formula  system  functional  remark  integral formation energy per adsorbate at 0.7 nm⁻², referred to gaseous F2 [eV]
an adlayer of atomic F on Al/Cu-terminated θ-CuAl2(101)  1.41 nm² cell  optB88-vdW//rev-vdW-DF2  not checked against measurements  -4.34